Relaxed structures from a DFT study of Al substituting for Si at the Σ3 (112)[1-10] symmetric tilt grain boundary in fluorite CoSi2

They can include metastable forms and reference structures, such as a clean host or a free molecule. Learned potentials proposed many of the starting structures, and made any amorphous part.

A bicrystal and its third vector (AlCo66Si131), relaxed in r2SCAN:
198
Lattice="11.276 0 0 0 9.2068 -0.0091 0 -0.0239 24.1503" pbc="T T T"
Si 2.818 0.867 -0.002
Si 6.576 0.868 -0.001
Si 10.336 0.868 -0.002
Si 0.939 2.671 0.966
Si 4.697 2.671 0.966
Si 8.456 2.67 0.966
Co 0.939 4.946 1.148
Co 4.697 4.947 1.148
Co 8.456 4.946 1.147
Si 0.938 7.259 1.173
Si 4.697 7.259 1.173
Si 8.456 7.258 1.173
Co 2.818 1.859 1.999
Co 6.576 1.859 1.998
Co 10.336 1.859 1.998
Si 2.818 8.727 2.092
Si 6.576 8.727 2.092
Si 10.335 8.727 2.092
Si 2.818 4.185 2.211
Si 6.576 4.184 2.209
Si 10.336 4.184 2.209
Si 0.938 1.138 3.188
Si 4.697 1.138 3.188
Si 8.456 1.137 3.186
Co 0.939 8.058 3.246
Co 4.697 8.058 3.246
Co 8.456 8.058 3.246
Si 0.94 5.722 3.272
Si 4.696 5.722 3.272
Si 8.456 5.722 3.271
Si 10.335 2.63 4.25
Si 2.818 2.629 4.251
Si 6.577 2.63 4.25
Co 6.576 4.947 4.348
Co 10.336 4.947 4.348
Si 2.818 7.257 4.35
Si 6.576 7.259 4.349
Si 10.335 7.259 4.349
Co 2.818 4.945 4.353
Co 0.938 1.884 5.344
Co 4.698 1.884 5.344
Co 8.456 1.885 5.342
Si 0.938 4.187 5.424
Si 4.698 4.187 5.424
Si 8.456 4.188 5.418
Si 0.939 8.782 5.42
Si 4.697 8.782 5.42
Si 8.456 8.784 5.42
Si 2.818 1.113 6.426
Si 6.577 1.119 6.435
Si 10.335 1.119 6.435
Si 2.818 5.716 6.52
Si 6.575 5.722 6.512
Si 10.337 5.722 6.512
Co 2.818 8.016 6.523
Co 6.577 8.021 6.523
Co 10.335 8.021 6.523
Si 0.936 2.659 7.524
Si 4.699 2.659 7.524
Si 8.456 2.66 7.518
Co 0.936 4.965 7.609
Co 4.699 4.965 7.609
Co 8.456 4.965 7.6
Si 0.938 7.256 7.619
Si 4.698 7.256 7.619
Si 8.456 7.256 7.617
Co 2.818 1.869 8.573
Co 6.582 1.883 8.602
Co 10.33 1.883 8.602
Si 2.818 4.171 8.69
Si 6.578 4.171 8.664
Si 10.334 4.171 8.664
Si 2.818 8.779 8.664
Si 6.577 8.781 8.66
Si 10.334 8.781 8.66
Si 0.937 1.118 9.631
Si 4.698 1.118 9.631
Si 8.456 1.107 9.619
Si 0.937 5.641 9.77
Si 4.698 5.641 9.77
Si 8.456 5.631 9.764
Co 0.927 8.045 9.857
Co 4.709 8.045 9.857
Co 8.456 8.041 9.859
Si 6.58 7.14 10.704
Si 10.331 7.14 10.704
Si 2.818 7.186 10.703
Al 2.818 2.495 10.828
Si 6.585 2.482 10.782
Si 10.327 2.482 10.782
Co 2.818 4.949 10.893
Co 6.587 4.852 10.882
Co 10.324 4.853 10.882
Co 8.456 1.449 11.918
Si 8.456 3.847 11.94
Si 0.9 3.87 11.916
Si 4.735 3.869 11.916
Co 0.858 1.423 11.955
Co 4.778 1.423 11.954
Si 0.925 8.276 12.094
Si 4.71 8.275 12.094
Si 8.455 8.274 12.09
Si 2.818 6.467 13.032
Si 6.578 6.498 13.044
Si 10.333 6.498 13.044
Co 2.818 4.152 13.15
Si 2.818 1.829 13.233
Co 6.58 4.23 13.233
Co 10.331 4.23 13.233
Si 6.601 1.921 13.262
Si 10.31 1.921 13.262
Co 0.944 7.288 14.084
Co 4.692 7.287 14.084
Co 8.456 7.313 14.084
Si 0.922 0.423 14.186
Si 4.713 0.423 14.186
Si 8.456 0.439 14.178
Si 0.959 4.962 14.273
Si 4.677 4.962 14.273
Si 8.456 4.988 14.295
Co 2.818 1.09 15.321
Co 6.584 1.11 15.334
Co 10.328 1.11 15.334
Si 2.818 3.424 15.311
Si 2.818 8.012 15.269
Si 6.571 8.025 15.271
Si 10.34 8.025 15.271
Si 6.578 3.445 15.352
Si 10.334 3.445 15.352
Si 0.94 6.523 16.33
Si 4.695 6.523 16.33
Si 8.456 6.535 16.334
Si 0.942 1.896 16.424
Si 4.694 1.896 16.424
Si 8.456 1.909 16.436
Co 0.949 4.207 16.415
Co 4.687 4.207 16.415
Co 8.456 4.22 16.434
Co 2.818 7.268 17.43
Co 6.574 7.272 17.428
Co 10.338 7.272 17.428
Si 2.818 0.37 17.494
Si 6.576 0.373 17.5
Si 10.336 0.373 17.5
Si 2.818 4.968 17.496
Si 6.567 4.97 17.497
Si 10.345 4.97 17.497
Si 0.94 8.038 18.519
Si 4.696 8.038 18.519
Si 8.456 8.038 18.518
Co 0.94 1.136 18.598
Co 4.696 1.136 18.598
Co 8.456 1.136 18.602
Si 0.94 3.437 18.584
Si 4.695 3.437 18.584
Si 8.456 3.438 18.593
Si 2.818 6.501 19.607
Si 6.576 6.502 19.607
Si 10.336 6.502 19.607
Si 2.818 1.905 19.686
Si 6.575 1.904 19.687
Si 10.337 1.904 19.687
Co 2.818 4.196 19.681
Co 6.574 4.196 19.681
Co 10.338 4.196 19.681
Si 0.939 0.38 20.737
Si 4.697 0.38 20.737
Si 8.456 0.379 20.739
Si 0.94 4.986 20.741
Si 4.696 4.986 20.741
Si 8.456 4.985 20.74
Co 0.939 7.278 20.692
Co 4.697 7.278 20.692
Co 8.456 7.277 20.69
Si 6.577 8.049 21.718
Si 10.335 8.049 21.718
Si 2.818 8.051 21.718
Si 2.818 3.525 21.843
Si 6.576 3.525 21.843
Si 10.336 3.526 21.843
Co 2.818 1.125 21.921
Co 6.576 1.124 21.922
Co 10.336 1.124 21.922
Si 0.939 2.007 22.775
Si 4.697 2.007 22.775
Si 8.456 2.007 22.775
Si 0.939 6.664 22.865
Si 4.697 6.664 22.865
Si 8.456 6.664 22.864
Co 0.939 4.294 22.959
Co 4.697 4.294 22.959
Co 8.456 4.294 22.957
Si 2.818 5.274 24
Si 6.577 5.274 24
Si 10.335 5.274 24
Co 2.818 7.659 24.008
Co 6.577 7.659 24.008
Co 10.335 7.659 24.008
